DFT results

GGA-PBE gives RbBiS2 in No. 166 a formation energy of -0.8 eV/atom. PBE+D3(BJ) predicts that InBNSb in No. 8 (at 1 GPa) has a volume of 18 Å³/atom. GGA-PBEsol predicts that AuCu3Sn4 in No. 10 has a volume of 19 Å³/atom. GGA-PBE gives SiGe in R-3m a volume of 22 Å³/atom. GGA-PBEsol predicts that BST50 (BaSrTi2O6) in No. 123 (+1% uniaxial strain along [001], other dimensions held) has an electron effective mass of 0.56 m_e. LDA gives HfNbSiGeO8 in No. 119 a density of 6.414 g/cm³, a mean distance to the nearest neighbour of 1.750 Å, a lattice constant a of 6.553 Å, a lattice constant c of 6.030 Å and a mean distance from the Nb site to its 8 nearest neighbours of 2.149 Å. LDA gives RuCoAl2 in No. 225 a volume of 12 Å³/atom. GGA-PBEsol predicts that Cr2NbMoN4 in No. 156 (+1.5% biaxial strain in the (0001) plane, other dimensions held) has a calculated band gap of 0.0 eV. GGA-PBE predicts that cubic Laves phase YIr2 (-1.5% biaxial strain in the (001) plane) has a calculated band gap of 0.0 eV. As measured, unstrained YIr2 (Fd-3m) has a band gap of 0 eV (a metal, no gap). AM05 gives Ni3Ag3Sn2 in No. 6 (remark: doubtful: it includes the strain energy of another functional's geometry) a formation energy of 0.0 eV/atom. GGA-PBE predicts that cubic double perovskite Sr2AlSbO6 has a lowest optical phonon at the zone centre (negative if imaginary) of -90.15 cm⁻¹, a mean electronic relative permittivity of 4.000, a long-wavelength refractive index (mean over directions) of 2.000 and a birefringence (extraordinary less ordinary index) of 0.000. PET-MAD-S 1.6 (machine-learned potential) gives ThCr2Si2-type BaPd2As2 in I4/mmm (+1.2% biaxial strain in the (001) plane) an energy relative to the unstrained cell of 2.181 meV/atom and a mean in-plane stress, positive in tension of 1.364 GPa. PET-OMat-S (machine-learned potential) predicts that RhFe4 in R-3m has a formation energy of 0.1 eV/atom. PBE+D3(BJ) predicts that trigonal tellurium in No. 154 (-0.8% uniaxial strain along [11-20]) has an energy relative to the unstrained cell of 0.219 meV/atom and a uniaxial stress, positive in tension of -0.254 GPa. r²SCAN predicts that PbSnO2Se in No. 107 (at 3 GPa) has a density of states within about 0.2 eV of the Fermi level of 0.325 states/eV per atom. SevenNet-0 (machine-learned potential) predicts that PbGe4Se3Te2 in No. 160 (+1.2% biaxial strain in the (0001) plane) has an energy relative to the unstrained cell of 1.660 meV/atom and a mean in-plane stress, positive in tension of 0.820 GPa. GGA-PBE gives NaBiSe2 in No. 227 a density of 5.889 g/cm³, a mean distance to the nearest neighbour of 2.998 Å and a lattice constant a of 12.07 Å. In the lab, NaBiSe2 (NaCl type, disordered cations, Fm-3m) shows a density of 6.4 g/cm³ (powder, pycnometer). MACE-MPA-0 (machine-learned potential) predicts that yttrium orthoaluminate (YAlO3) in No. 74 (+1% biaxial strain in the (001) plane) has an energy relative to the unstrained cell of 2.134 meV/atom and a mean in-plane stress, positive in tension of 3.233 GPa. GGA-PBEsol gives CdZnC4N4S4 in No. 82 (+1.2% uniaxial strain along [001]) a hole mass (harmonic mean over directions) of 4.211 m_e, an energy relative to the unstrained cell of -0.063 meV/atom and a uniaxial stress, positive in tension of 0.022 GPa. PET-OMat-S (machine-learned potential) predicts that Fe3NiO4 in No. 47 has a volume of 10 Å³/atom. GGA-PBEsol gives ZrTiNbN3 in Imm2 a volume of 11 Å³/atom. PBE+U gives Rb2KMn3F9 in No. 194 a magnetic moment of 0.0 μB/atom. SevenNet-0 (machine-learned potential) gives Al4P2AsSb in No. 25 (+3% uniaxial strain along [001]) a lowest optical phonon at the zone centre (negative if imaginary) of 72.69 cm⁻¹. LDA gives SnSiO4 in No. 216 (remark: doubtful) a hole mass (harmonic mean over directions) of 2.439 m_e. GGA-PBE predicts that Cs2AgAlCl6 in Fm-3m has a calculated smallest direct gap of 2.220 eV. WC predicts that RhAl3 in No. 221 (remark: without LO-TO splitting) has a highest zone-center phonon of 364 cm-1. GGA-PBE predicts that zirconium silicate (ZrSiO4) in No. 216 (at 1.5 GPa) has a calculated band gap of 4.9 eV. When ZrSiO4 (body-centred tetragonal, I41/amd) at ambient pressure is measured, the band gap is 6.5 eV (approximate). GGA-PBE gives Zr3Ge3N8 in R3 a volume of 14 Å³/atom. LDA predicts that ZrTaNbN3 in No. 15 has a volume of 11 Å³/atom. GGA-PBEsol gives cubic cesium cadmium chloride in No. 221 (+3% biaxial strain in the (001) plane, other dimensions held) a mean distance to the nearest neighbour of 2.863 Å, a shortest distance from Cl to its first shell of neighbours of 2.604 Å and a longest distance from Cl to its first shell of neighbours of 2.683 Å. GGA-PBEsol gives zinc-blende cadmium sulfide (-0.5% biaxial strain in the (110) plane) a lowest optical phonon at the zone centre (negative if imaginary) of 236.0 cm⁻¹. rSCAN gives Ge2SiC in No. 25 (at 12 GPa) a density of states within about 0.2 eV of the Fermi level of 0.120 states/eV per atom.